## Pt2MnHf (I4/mmm)
AM05 results
remark: doubtful: it includes the strain energy of another functional's geometry
E_form: -0.73 eV atom⁻¹

## MnCu3 (R-3m)
optB88-vdW+SOC results
remark: not the ground state
magnetic moment: 0.91 μB per atom